DFT results

1. BiAuTe(001) in P2_13, no. 198, 6.9-Å-thick slab: DFT-r2SCAN valence band maximum below the vacuum level 4.77 eV
2. Hf2SrN3 in C2/m, no. 12, Cl on the N site (Cl_N) (4-fold site), 1 in every 15 substituted: DFT-r2SCAN mean density of states in a window of roughly ±0.4 eV centred on E_F 0.234 states/eV per atom